DFT results

We ran r2SCAN on Ba2Pd6InAl (space group C2/m, #12) and found that its states at the Fermi level is 0.28 per eV per atom.

When MgInSn2 (space group P4/mmm, #123) is calculated with r2SCAN, the states at the Fermi level is 0.39 per eV per atom.

We ran r2SCAN on Y3Ga3Si (space group Imm2, #44) and found that its states at the Fermi level is 0.44 per eV per atom.

When Ca2Sn3Bi3 (space group P-62m, #189) is calculated with r²SCAN+rVV10, the states at the Fermi level is 0.34 per eV per atom.

We ran r2SCAN on BaPd2Ga3 (space group Cmcm) and found that its states at the Fermi level is 0.43 per eV per atom.

We ran r2SCAN on Sc2Pd2Ga3Al (space group Cm, #8) and found that its states at the Fermi level is 0.40 per eV per atom.

We ran r2SCAN on Pt3Ga5Ge (space group C2/c, #15) and found that its states at the Fermi level is 0.40 per eV per atom.

We ran r2SCAN on Ni4ZnN (space group C2/c, #15) and found that its states at the Fermi level is 0.57 per eV per atom.